Formula & Case & Functional & Remark & Result \\
\hline
low-k organosilicate glass (SiCOH) with a 2:3 CH3:Si ratio (Si27C18O45H54 supercell) & reaction Si-CH3 + HBr → Si-Br + CH4 of one molecule with one Si-CH3 bond, at a typical Si–C linkage of 1.85 Å, target Si bonded to 3 O and 1 C, leaving C to 3 H and 1 Si, with Si–C–X angles of 108°, 112° and 113° & r²SCAN+rVV10 & this method missed its lab check on reaction energies; the glass is a bond-switching model & free energy of reaction (each gas at 1 bar, with the by-product removed to the gas, 25 °C) -0.88 eV; free energy of reaction (each gas at 1 bar, with the by-product removed to the gas, 400 °C) -0.81 eV; free energy of reaction (each gas at 1 bar, with the by-product removed to the gas, 900 °C) -0.70 eV \\
hydrogenated amorphous silicon carbon nitride (SiCN:H) with 39 at.% H (model composition Si36N22C28H54) & reaction Si-N + NH3 → Si-NH2 + H-N of one molecule with one Si-N bond, attack on the Si of one SiN4 unit, at a 1.79 Å bond selected for a low-lying product, leaving N shared by 3 Si at 112° and 127° to that bond & r²SCAN+rVV10 & this method missed its lab check on reaction energies; the glass is a bond-switching model & free energy of reaction (each gas at 1 bar, 25 °C) -0.64 eV; free energy of reaction (each gas at 1 bar, 400 °C) -0.05 eV; free energy of reaction (each gas at 1 bar, 900 °C) 0.69 eV \\